First-principles data

bare TiN(100), reaction [C4H10O3P]* + Mo(CO)6 → [C4H10O3P]Mo(CO)5* + CO at a full inhibitor layer of butylphosphonic acid (bound by BuPO3H2 → PC4H10O3* + ½ H2; 5.6 per nm²), less one molecule per cell,, 1.78 nm² cell
functional: optB88-vdW//r2SCAN+rVV10
remark: not checked against measurements; from a constrained structure, not a true saddle; its electronic state is in doubt
activation energy Ea referenced to the adsorbed state: 3.93 eV

amino-functionalized HfO2(001) (monoclinic phase, μ-NH2 coverage 3.8/nm², μ-OH coverage 3.8/nm²), reaction O-H* + MoCl5 → O-MoCl4* + HCl, simulation cell cross-section 1.06 nm²
functional: optB88-vdW//r2SCAN+rVV10
remark: r2SCAN+rVV10 missed its lab check on barriers; the adsorbed molecule has a nearly broken bond; the slab has a lower form
activation energy Ea referenced to the adsorbed state: 0.53 eV